Ga1 In3 S1 Se3 (#8) was studied in PET-OMat-S+D3(BJ) (machine-learned potential), where its volume per atom equals 27.3 Å^3/atom.

Within PBE, Ga5PAs4 (R3m) is found to have a volume per atom of 23.1 Å^3/atom.